Simulation summary

LaYIn2S6 (space group Pmn2_1)
functional: DFT-PBEsol
mean electron effective mass: 0.67 m_e

SrPbO3 (space group I4/mcm)
functional: DFT-PBEsol
remark: doubtful: the gap is so narrow that the bands may be inverted
mean electron effective mass: 0.20 m_e

Ba3NF3 (space group P2_1/m)
functional: DFT-PBEsol
mean electron effective mass: 0.67 m_e

CdPbO3 (space group R-3)
functional: r2SCAN+rVV10
remark: doubtful: the gap is so narrow that the bands may be inverted
mean electron effective mass: 0.12 m_e

BiScF6 (space group R-3)
functional: DFT-HSE06
remark: doubtful
mean electron effective mass: 0.94 m_e

BiSb3O6 (space group Pc)
functional: DFT (LDA)
mean electron effective mass: 0.55 m_e

ScGaAlN3 (space group I4mm)
functional: DFT-r2SCAN
remark: doubtful
mean electron effective mass: 0.31 m_e

InGa3P2Sb2 (space group C2)
functional: DFT-PBEsol
mean electron effective mass: 0.04 m_e

HfHgSe2 (space group R-3m)
functional: DFT-r2SCAN
mean electron effective mass: 0.41 m_e

KRbTeSe (space group P3m1)
functional: MGGAC
mean electron effective mass: 0.29 m_e

BaC2N2Se2 (space group C2/c)
functional: DFT-PBEsol
remark: doubtful
mean electron effective mass: 1.66 m_e

Li2In2STe3 (space group C2)
functional: EV93
mean electron effective mass: 0.31 m_e